According to r2SCAN+rVV10, Rb3Bi3NpS8 (rubidium bismuth neptunium sulfide) in #166 has a closest Np–S contact distance of 2.71 Å, a closest Bi–S contact distance of 2.83 Å and a closest Rb–S contact distance of 3.30 Å. According to r2SCAN+rVV10, Ba2InTe4 (barium indium telluride) in #2 has a closest In–Te contact distance of 2.73 Å, a dNN(Te–Te) of 2.79 Å and a closest Ba–Te contact distance of 3.44 Å. At the DFT (r2SCAN) level, the Y-Ni-Au compound Y3NiAu in #12 shows a dNN(Ni–Ni) of 2.44 Å, a closest Y–Ni contact distance of 2.69 Å and a dNN(Au–Au) of 2.86 Å. At the DFT (r2SCAN) level, Ti3Nb3Si2 (titanium niobium silicide) in #155 shows a closest Ti–Nb contact distance of 2.52 Å and a closest Ti–Si contact distance of 2.79 Å. At the DFT (r2SCAN) level, Cs4CdGe2O7 in #2 shows a closest Ge–O contact distance of 1.72 Å, a closest Cd–O contact distance of 2.22 Å and a closest Cs–O contact distance of 2.97 Å. According to r2SCAN+rVV10, Fr2TcCl6 (francium technetium chloride) in #225 has a closest Tc–Cl contact distance of 2.37 Å and a closest Fr–Cl contact distance of 3.66 Å. At the DFT (r2SCAN) level, the Ba-Mg-In compound Ba3Mg7In4 in #12 shows a closest Mg–In contact distance of 2.96 Å, a closest Ba–Mg contact distance of 3.58 Å and a closest Ba–In contact distance of 3.59 Å. According to r2SCAN+rVV10, TlCu2HfBr8 (thallium copper hafnium bromide) in #2 has a closest Cu–Br contact distance of 2.35 Å, a closest Hf–Br contact distance of 2.56 Å and a closest Tl–Br contact distance of 3.23 Å. At the DFT (r2SCAN) level, the Y-Ni-Au compound Y3Ni2Au in #123 shows a closest Y–Ni contact distance of 2.93 Å and a closest Y–Au contact distance of 3.08 Å. According to DFT (r2SCAN), the Y-Pt compound Y3Pt4 in #148 has a closest Y–Pt contact distance of 2.84 Å and a dNN(Pt–Pt) of 2.85 Å. At the DFT (r2SCAN) level, the Y-Ni-Rh-Ga compound YNiRhGa2 in #119 shows a closest Ni–Ga contact distance of 2.41 Å, a closest Rh–Ga contact distance of 2.41 Å and a closest Y–Ga contact distance of 3.13 Å. At the DFT (r2SCAN) level, Nb2CoSi2 (niobium cobalt silicide) in #12 shows a closest Co–Si contact distance of 2.20 Å and a closest Nb–Si contact distance of 2.59 Å. According to DFT (r2SCAN), Sc3V3Ru10B4 (scandium vanadium ruthenium boride) in #38 has a closest Ru–B contact distance of 2.18 Å, a closest V–Ru contact distance of 2.53 Å, a closest V–B contact distance of 2.61 Å and a closest Sc–B contact distance of 2.63 Å. According to DFT (r2SCAN), the W-Fe-Rh compound WFe2Rh5 in #139 has a closest Fe–Rh contact distance of 2.58 Å, a dNN(Rh–Rh) of 2.69 Å and a closest W–Rh contact distance of 2.69 Å. According to DFT (r2SCAN), Au6GaGe in P-1 has a closest Au–Ga contact distance of 2.63 Å and a closest Au–Ge contact distance of 2.82 Å. At the DFT (r2SCAN) level, HfTiFe2Co2Al2 in P-4m2 shows a closest Co–Al contact distance of 2.51 Å, a closest Fe–Al contact distance of 2.51 Å, a closest Ti–Co contact distance of 2.51 Å, a closest Ti–Fe contact distance of 2.51 Å and a closest Hf–Co contact distance of 2.57 Å.